Simulation summary

RuNi7 (Fm-3m), ruthenium-site iridium, 1 in 4; r2SCAN; substitutional energy -0.36 eV
inverse spinel magnesium indium oxide (Imma), indium-site lead (6-fold site), 1 in 8; HSE06 (remark: doubtful: it includes the strain energy of another functional's geometry); substitutional energy 3.15 eV
Ti2Ag (I4/mmm), titanium-site aluminum, 1 in 18; LDA (remark: doubtful: it includes the strain energy of another functional's geometry); substitutional energy -0.59 eV
zircon-type hafnium silicate, hafnium-site ruthenium, 1 in 8; r2SCAN+rVV10; substitutional energy 11.03 eV
β-zinc oxalate, zinc-site mercury, 1 in 6; mBEEF (remark: doubtful: it includes the strain energy of another functional's geometry); substitutional energy 2.89 eV
Mg2SiO4 (P-3m1), Br substituting for O (site 1 of 2), 1 in 24; MACE-MPA-0 (machine-learned potential); substitutional energy 7.01 eV
Hf2Co6B (P4/mmm), hafnium-site zirconium, 1 in 8; r2SCAN; substitutional energy 0.19 eV
Mg3ZnO4 (P-43m), Cl substituting for O, 1 in 16; r2SCAN; substitutional energy 4.01 eV